- monoclinic HfO2 [P21/c], Lu on Hf's site next to interstitial Cu, charge +1, spin 1/2, about C1 symmetry, nucleus: O with 1 Cu at 1.90 Å, 2 Hf at 2.13 to 2.15 Å and 1 Lu at 2.28 Å, 1.9 Å from the atom with the most spin: hybrid DFT (HSE06) ¹⁷O A_iso -30.9 MHz, A_dip(¹⁷O) (A∥ = A_iso + 2A_dip) -16.5 MHz, ¹⁷O C_Q -3.81 MHz, asymmetry parameter of the electric-field-gradient (EFG) tensor 0.89, integrated spin magnetization in the atom's Voronoi volume 0.090 electrons, s-orbital spin population in the atom's PAW sphere 0.004 electrons
- monoclinic ZrO2, pair made of hydrogen in an interstitial position and a niobium-on-zirconium substitution (H_i–Nb_Zr), charge -1, spin 1/2, about C1 symmetry, nucleus: O with 3 Zr at 2.13 to 2.23 Å and 1 Nb at 2.24 Å, 2.24 Å from the atom with the most spin: DD-PBE0 on HSE06 geometries ¹⁷O A_iso 0.61 MHz, A_dip(¹⁷O) (A∥ = A_iso + 2A_dip) -3.08 MHz, ¹⁷O C_Q -1.20 MHz, integrated spin magnetization in the atom's Voronoi volume 0.027 electrons
- alpha-Al2O3 [R-3c, no. 167], pair made of an aluminum-site vacancy and a hafnium-on-aluminum substitution (V_Al–Hf_Al), charge -1, spin 1/2, about C1 symmetry, nucleus: O with 3 Al at 1.87 to 1.99 Å, with the most spin: r²SCAN on HSE06 geometries (remark: in a test radical the isotropic part was over 25% off the all-electron value) ¹⁷O A_iso -92.8 MHz, A_dip(¹⁷O) (A∥ = A_iso + 2A_dip) -111 MHz